Computed values

* SnAsSe3 in P63mc, #186, ultrathin sheet, 1L nanosheet: DFT (r2SCAN) density of electronic states g(E) within roughly 0.2 eV on either side of the Fermi level 0.485 states/eV per atom
* Ta2NbWRu2 in Cmmm, #65, (1 0 0)-oriented surface, slab thickness = 6.7 Å: DFT (r2SCAN) density of electronic states g(E) within roughly 0.2 eV on either side of the Fermi level 0.791 states/eV per atom
* Ga4NAs3 in Pm, #6: PBEsol0 (remark: doubtful) computed maximum bandgap in the neighbourhood of the Fermi energy 0.460 eV, computed ε(lowest unoccupied) − ε(highest occupied) 0.460 eV
* LaAuAl in Imm2, #44: hybrid DFT (HSE06) (remark: doubtful: it includes the strain energy of another functional's geometry) formation energy -0.8 eV atom⁻¹
* LiBa2CuP2 in P-6m2, Zn substituting for Li, 1 in 4: hybrid DFT (HSE06) computed maximum bandgap in the neighbourhood of the Fermi energy 0.391 eV
* Ba3SiCl2 in Immm, #71, neutral missing Cl atom, 30-atom host supercell: DFT (r2SCAN) total spin moment ms of the cell 1.001 μ_B, largest local spin magnetic moment μ_spin 0.029 μ_B
* MgY2Se3 in I4/mmm, (001) surface, 8.6 Å film: DFT (PBEsol) workfunction 2.4 eV
* Ga2AlB2As5 in Cm, #8, (0 1 0)-oriented surface, slab thickness = 3.7 Å: DFT-LDA conduction band minimum below the vacuum level 4.3 eV
* Ta3WC3 in R3m, #160, (11-20)-oriented surface, slab thickness = 4.6 Å: hybrid DFT (HSE06) workfunction 4.0 eV
* Ni3Bi2Se2 in C2/m, Pt substituting for Ni (site 1 of 3), 1 in 12: DFT (r2SCAN) density of electronic states g(E) within roughly 0.4 eV on either side of the Fermi level 0.336 states/eV per atom
* wurtzite CdS in P63mc, #186, Zr-on-Cd substitution, 1 in every 18 substituted: DFT (PBEsol) (remark: doubtful) ΔE_sub 0.2 eV
* LiAuP2 in Cc, #9, neutral missing Au atom, 32-atom host supercell: DFT (PBEsol) average displacement of first-nearest-neighbor atoms away from the defect site -0.186 Å, maximum host-atom displacement 0.296 Å